DFT results

HfO2 (Pca21), C on O's site next to Sc on Hf's site, charge +3, at a 3-fold site of O, C1 symmetry / r2SCAN / average distance between the defect C atom and 2 neighboring O atoms: 1.316 Å / total spin moment m_spin: 0 Bohr magnetons